Within r²SCAN+rVV10 with HSE06 band edges, the cubic LaPd₃(111)/orthorhombic LaYO₃(110) contact, fit 2 (remark: this method failed a lab check: a barrier's change between two metals on one substrate) is found to have a φBn of 3.14 eV and a φBp of 3.22 eV.
Within r²SCAN with HSE06 band edges, HfSi₂/InAs(001) (remark: this method failed a lab check: a barrier's change between two contacts on one III–V crystal; this method failed a lab check: a barrier's change between two nitrides or other such compounds on Si or Ge) is found to have a φBn of -0.388 eV and a φBp of 0.637 eV.
cubic BeSe(100) on top of orthorhombic PbZrO₃(001) was studied in r²SCAN+rVV10, where its separation work equals 1.34 J/m2, its shortest nearest-neighbor distance across the interface equals 1.51 Å and its interfacial dipole shift equals 1.86 eV.
cubic CoSi(100) on top of tetragonal Y₂Ge₂O₇(001) was studied in r²SCAN+rVV10, where its shortest nearest-neighbor distance across the interface equals 1.75 Å.
Within HSE06, AlSiCN (No. 156) is found to have a calculated direct band gap of 5.36 eV.
hexagonal Nb₃Se₄(101̄0) on top of cubic MgAg(100) was studied in r²SCAN+rVV10, where its separation work equals 1.27 J/m2, its shortest nearest-neighbor distance across the interface equals 2.61 Å and its work function difference (Nb₃Se₄ minus MgAg) equals -0.564 eV.
Within r²SCAN+rVV10 with HSE06 band edges, rhombohedral SrCN₂(011̄2)/hexagonal WSe₂(0001) is found to have a ΔEv (SrCN₂ relative to WSe₂) of -0.107 eV and a ΔEc (SrCN₂ relative to WSe₂) of 2.89 eV.
Within r²SCAN+rVV10 with HSE06 band edges, the cubic Pt(111)/HfO₂(210) (Pca2₁) contact (remark: this method failed a lab check: a barrier's change between two metals on one substrate) is found to have a φBn of 3.36 eV and a φBp of 2.68 eV. Experimentally, Pt on HfO2 has a Schottky barrier for electrons of 3.3 eV (film, from band gap minus valence band offset, XPS) and a Schottky barrier for holes of 2.8 eV (film, 298 K, insulator valence band top to Pt Fermi level, XPS valence band spectra).